{"compound": "(110) facet of MgF2", "system": "reaction Mg* + 2 F* + CH3COOH(g) → Mg vacancy + MgF(CH3COO)(g) + HF(g) at a top Mg atom (originally bonded to 5 F), 1.58 nm² surface cell", "method": "HSE06-D3(BJ)//r²SCAN+rVV10", "remark": "r2SCAN+rVV10 missed its lab check on which materials etch", "overall energy of reaction per atom etched [eV]": 5.45}
{"compound": "six-coordinate site of α-AlF3(01-12)", "system": "reaction Al* + 3 F* + CH3COOH(g) → Al vacancy + AlF2(CH3COO)(g) + HF(g) at a top Al atom (originally bonded to 6 F), 1.92 nm² surface cell", "method": "RPBE//r²SCAN+rVV10", "remark": "r2SCAN+rVV10 missed its lab check on which materials etch", "overall energy of reaction per atom etched [eV]": 3.01}
{"compound": "fluorinated m-HfO2(-111), F areal density 18.3 × 10¹⁴ cm⁻²", "system": "reaction Hf* + 4 F* + 4 CH3SH(g) → Hf vacancy + Hf(SCH3)4(g) + 4 HF(g) at a top Hf atom (originally bonded to 6 F; already out on the surface, 6.3 Å from its lattice site), rebuilt surface structure, A_cell = 1.31 nm²", "method": "RPBE//r²SCAN+rVV10", "remark": "r2SCAN+rVV10 missed its lab check on which materials etch; the surface has many rebuilt forms, and lower ones may exist; the surface is metastable, as it has a lower form", "overall energy of reaction per atom etched [eV]": 4.88}
{"compound": "HfF4(100) with one added HfF4 unit", "system": "reaction Hf* + 4 F* + 2 HNMe2(g) → HfF2(NMe2)2(g) + 2 HF(g) at the added Hf atom (originally bonded to 6 F), 1.52 nm² surface cell", "method": "RPBE//r²SCAN+rVV10", "remark": "r2SCAN+rVV10 missed its lab check on which materials etch", "overall energy of reaction per atom etched [eV]": 2.31}
{"compound": "surface-fluorinated rutile-type SnO2(110) with an areal F density of 9.3 nm⁻²", "system": "reaction Sn* + 4 F* + 2 pyridine(g) → Sn vacancy + SnF4(py)2(g) (py = pyridine) at a top Sn atom (originally bonded to 5 O and 1 F), 1.29 nm² surface cell", "method": "ωB97M-V//r²SCAN+rVV10", "remark": "not checked against measurements; sensitive to the slab's thickness", "overall energy of reaction per atom etched [eV]": 3.36}
{"compound": "bixbyite-structure In2O3(111) fluorinated to 3.4 F per nm²", "system": "reaction In* + 3 F* + 2 Htfac(g) → In vacancy + InF(tfac)2(g) + 2 HF(g) (tfac = trifluoroacetylacetonate) at a top In atom (originally bonded to 3 O and 3 F), 1.78 nm² surface cell", "method": "r²SCAN+rVV10", "remark": "this method missed its lab check on which materials etch", "overall energy of reaction per atom etched [eV]": 5.33}
{"compound": "(01-12) facet of InF3", "system": "reaction In* + 3 F* + 3 H2O(g) → In vacancy + In(OH)3(g) + 3 HF(g) at a top In atom (originally bonded to 6 F), 1.17 nm² surface cell", "method": "rev-vdW-DF2//r²SCAN+rVV10", "remark": "r2SCAN+rVV10 missed its lab check on which materials etch", "overall energy of reaction per atom etched [eV]": 5.08}
{"compound": "bulk CaO", "space_group": "Fm-3m", "system": "etch reaction CaO(s) + 2 HCl(g) + 2 pyridine(g) → CaCl2(py)2(g) + H2O(g) (py = pyridine)", "method": "r²SCAN+rVV10", "overall energy of reaction per atom etched [eV]": -1.45}
{"compound": "GaF3(01-12) at its fivefold site", "system": "reaction Ga* + 3 F* + 3 NH3(g) → Ga vacancy + Ga(NH2)3(g) + 3 HF(g) at a top Ga atom (originally bonded to 5 F), 2.01 nm² cell", "method": "r²SCAN+rVV10", "remark": "this method missed its lab check on which materials etch", "overall energy of reaction per atom etched [eV]": 6.20}